At the PBEsol+DMFT level, TiSc2N3 (P-3m1) (fixed Sc2HfN3 cell) shows a largest lasting magnetic moment of any d shell in the paramagnetic regime of 0.102 μ_B, a max. d-shell μ_inst of 1.372 μ_B and a quasiparticle mass enhancement 1/Z of 1.148.

According to PBEsol+DMFT, FeTi4S4 (I4/m) has a largest lasting magnetic moment of any d shell in the paramagnetic regime of 1.969 μ_B and a max. d-shell μ_inst of 2.311 μ_B.

According to PBEsol+DMFT, IrRhZnAl (F-43m) has a largest lasting magnetic moment of any d shell in the paramagnetic regime of 0.020 μ_B, a max. d-shell μ_inst of 1.106 μ_B and a quasiparticle mass enhancement 1/Z of 1.043.

At the PBEsol+DMFT level, W5TaTi2 (C2/m) (under biaxial strain of +1.5% in the (001) plane) shows a largest lasting magnetic moment of any d shell in the paramagnetic regime of 0.136 μ_B, a max. d-shell μ_inst of 1.594 μ_B and a quasiparticle mass enhancement 1/Z of 1.065.

According to PBEsol+DMFT, La2IrNi2 (Immm) has a largest lasting magnetic moment of any d shell in the paramagnetic regime of 0.105 μ_B, a max. d-shell μ_inst of 1.033 μ_B and a quasiparticle mass enhancement 1/Z of 1.238.

According to PBEsol+DMFT, PdFe3C (Pm-3m) has a largest lasting magnetic moment of any d shell in the paramagnetic regime of 1.898 μ_B, a max. d-shell μ_inst of 2.409 μ_B and a quasiparticle mass enhancement 1/Z of 4.157.

According to PBEsol+DMFT, Al5Ir4Rh (P4/mmm) has a largest lasting magnetic moment of any d shell in the paramagnetic regime of 0.064 μ_B, a max. d-shell μ_inst of 1.109 μ_B and a quasiparticle mass enhancement 1/Z of 1.036.

At the PBEsol+DMFT level, V3Ba2O9 (P2_1) shows a largest lasting magnetic moment of any d shell in the paramagnetic regime of 0.992 μ_B and a max. d-shell μ_inst of 1.577 μ_B.

According to PBEsol+DMFT, VCrNi8 (P4/m) has a largest lasting magnetic moment of any d shell in the paramagnetic regime of 1.001 μ_B, a max. d-shell μ_inst of 2.348 μ_B and a quasiparticle mass enhancement 1/Z of 1.665.

At the PBEsol+DMFT level, NbTiSr2O6 (I4/m) shows a largest lasting magnetic moment of any d shell in the paramagnetic regime of 0.146 μ_B, a max. d-shell μ_inst of 1.433 μ_B and a quasiparticle mass enhancement 1/Z of 1.233.

At the PBEsol+DMFT level, RuNbZr (I4mm) shows a largest lasting magnetic moment of any d shell in the paramagnetic regime of 0.073 μ_B, a max. d-shell μ_inst of 1.740 μ_B and a quasiparticle mass enhancement 1/Z of 1.095.

At the PBEsol+DMFT level, NbTa2Si2 (P4/mbm) shows a largest lasting magnetic moment of any d shell in the paramagnetic regime of 0.106 μ_B, a max. d-shell μ_inst of 1.717 μ_B and a quasiparticle mass enhancement 1/Z of 1.047.

At the PBEsol+DMFT level, Fe5SiAs (P4/mmm) shows a largest lasting magnetic moment of any d shell in the paramagnetic regime of 2.004 μ_B and a max. d-shell μ_inst of 2.389 μ_B.

According to PBEsol+DMFT, PdCuAsS (P4/nmm) has a largest lasting magnetic moment of any d shell in the paramagnetic regime of 0.022 μ_B, a max. d-shell μ_inst of 0.847 μ_B and a quasiparticle mass enhancement 1/Z of 1.020.

According to PBEsol+DMFT, WCo (Pm-3m) (fixed CoFe cell) has a largest lasting magnetic moment of any d shell in the paramagnetic regime of 0.387 μ_B, a max. d-shell μ_inst of 1.461 μ_B and a quasiparticle mass enhancement 1/Z of 1.384.

According to PBEsol+DMFT, RhAlLi2O4 (P2/m) has a largest lasting magnetic moment of any d shell in the paramagnetic regime of 0.028 μ_B and a max. d-shell μ_inst of 0.988 μ_B.